Calculated properties

A (100) film of RuRh8 (about 8 Å thick ({110} on the underlying cubic axes), with Co for the outermost Rh) was studied in r2SCAN, where its work function equals 4.5 eV. Within r2SCAN, a BaSr2Mg2In2(11-20) slab in R-3m (7.8 Å thick layer) is found to have a work function of 3.0 eV. Within PBEsol, a (100) film of Sc5HfN4 (about 13 Å thick (on the ordered crystal's own axes)) is found to have a work function of 2.7 eV. Within r2SCAN, a ScRu4Sn3(100) slab in I4/mmm (4.5 Å thick layer) is found to have a work function of 4.6 eV. Within r2SCAN, a TiV5Mn4(110) slab in P4/mmm (8.1 Å thick layer) is found to have a work function of 4.7 eV. Within HSE06, a (100) film of YRh2B2C (ca. 8 Å thick, outermost rhodium exchanged for palladium) (remark: doubtful) is found to have a work function of 4.1 eV. The (001) surface of VO in P4/nmm (13.4 Å film) was studied in HSE06 (remark: doubtful), where its work function equals 3.1 eV. Within PBEsol, the (11-20) surface of ZrTiAs2 in P-3m1 (3.7 Å film) is found to have a work function of 4.8 eV.